Calculated properties

Calculations on ScHf₄In (space group No. 65) with r2SCAN yield an occupation n_3d per Sc atom of 1.7, an occupied Sc 3d band center relative to the Fermi level of -1.34 eV, an occupation n_5d per Hf atom of 3.0, an occupied Hf 5d band center relative to the Fermi level of -1.61 eV, an occupation n_5s per In atom of 1.2 and an occupied In 5s band center relative to the Fermi level of -5.96 eV.
With r2SCAN, we obtain for Y12ScC7 (space group R-3) an occupation n_4d per Y atom of 1.9, an occupation n_3d per Sc atom of 1.5, an occupation n_2p per C atom of 3.4 and an occupied C 2p band center relative to the Fermi level of -1.81 eV.
With r2SCAN, we obtain for PtAg₁₅ (space group No. 187) an occupation n_5d per Pt atom of 9.3, an occupied Pt 5d band center relative to the Fermi level of -2.30 eV, an occupation n_4d per Ag atom of 9.9 and an occupied Ag 4d band center relative to the Fermi level of -4.68 eV.
Calculations on La₆Bi₂ON (space group No. 225) with r2SCAN+rVV10 yield an occupation n_5d per La atom of 2.0, an occupied La 5d band center relative to the Fermi level of -2.06 eV, an occupation n_4f per La atom of 0.2, an occupied La 4f band center relative to the Fermi level of -1.93 eV, an occupation n_6s per Bi atom of 1.6 and an occupied Bi 6s band center relative to the Fermi level of -11.27 eV.